r²SCAN gives NbVGa (Imma) a Ga 4p PDOS per atom integrated over occupied states of 2.5 and an occupied Ga 4p band center relative to the Fermi level of -3.15 eV.
r²SCAN gives La₅Rh₂Sb (I4/mcm) a La 5d PDOS per atom integrated over occupied states of 2.1, an occupied La 5d band center relative to the Fermi level of -1.92 eV, a La 4f PDOS per atom integrated over occupied states of 0.2, an occupied La 4f band center relative to the Fermi level of -1.72 eV, a Rh 4d PDOS per atom integrated over occupied states of 8.3 and an occupied Rh 4d band center relative to the Fermi level of -2.53 eV.
r²SCAN gives TlCeO(PO₄) (C2/c) a Ce 4f PDOS per atom integrated over occupied states of 0.9, a normalized first moment of the occupied Ce 4f projected density of states about the VBM of -1.58 eV, a P 3p PDOS per atom integrated over occupied states of 1.0, a normalized first moment of the occupied P 3p projected density of states about the VBM of -5.05 eV, an O 2p PDOS per atom integrated over occupied states of 4.8 and a normalized first moment of the occupied O 2p projected density of states about the VBM of -2.60 eV.
r²SCAN predicts that YPt2B2 (C2/c) has an Y 4d PDOS per atom integrated over occupied states of 1.9, an occupied Y 4d band center relative to the Fermi level of -3.35 eV, a Pt 5d PDOS per atom integrated over occupied states of 8.7, an occupied Pt 5d band center relative to the Fermi level of -4.71 eV, a B 2p PDOS per atom integrated over occupied states of 2.6 and an occupied B 2p band center relative to the Fermi level of -5.01 eV.
r²SCAN predicts that Li₆BeO₄ (P6₃mc) has an O 2p PDOS per atom integrated over occupied states of 5.4 and a normalized first moment of the occupied O 2p projected density of states about the VBM of -1.56 eV.
r²SCAN+rVV10 gives TlAg₂LaCl₆ (R3) a Tl 6s PDOS per atom integrated over occupied states of 2.0, a normalized first moment of the occupied Tl 6s projected density of states about the VBM of -3.75 eV, a Tl 6p PDOS per atom integrated over occupied states of 0.7, an Ag 4d PDOS per atom integrated over occupied states of 9.9, a normalized first moment of the occupied Ag 4d projected density of states about the VBM of -2.02 eV and a La 5d PDOS per atom integrated over occupied states of 1.5.
r²SCAN+U+rVV10 gives K₃Mo₂Cl₉ (P6₃/m) a K 3p PDOS per atom integrated over occupied states of 6.0, a normalized first moment of the occupied K 3p projected density of states about the VBM of -12.15 eV, a Mo 4d PDOS per atom integrated over occupied states of 4.6, a normalized first moment of the occupied Mo 4d projected density of states about the VBM of -2.59 eV, a Cl 3p PDOS per atom integrated over occupied states of 5.5 and a normalized first moment of the occupied Cl 3p projected density of states about the VBM of -2.23 eV.
r²SCAN predicts that Gd₂Ti₂O₇ (Fd3̄m) has a Gd 5d PDOS per atom integrated over occupied states of 1.1, a normalized first moment of the occupied Gd 5d projected density of states about the VBM of -3.00 eV, a Gd 4f PDOS per atom integrated over occupied states of 7.1, a normalized first moment of the occupied Gd 4f projected density of states about the VBM of -2.53 eV, a Ti 3d PDOS per atom integrated over occupied states of 1.9 and a normalized first moment of the occupied Ti 3d projected density of states about the VBM of -3.18 eV.